Calculated properties

r2SCAN meta-GGA predicts that an O atom (bonded to 1 In, 1 Ga and 1 Zn; 2.79 Å from the defect) at an O vacancy (charge +2; the missing O was bonded to 1 In, 1 Ga and 2 Zn; nearest metals Zn at 2.1 Å, Zn at 2.2 Å, Ga at 2.2 Å, In at 2.3 Å and Ga at 2.9 Å) in InGaZnO4 quenched into the amorphous state at 3 K ps⁻¹ (remark: not checked against measurements; a learned potential made the glass; without the cell's charged background, about 0.2 eV higher per unit of positive charge; with the core hole its sign may differ) has a ΔEB(O 1s, initial state) with respect to the pristine-film O average of 0.01 eV and an initial-state O 1s core-level shift (CLS) from the same atom's binding energy in the pristine structure of 0.07 eV.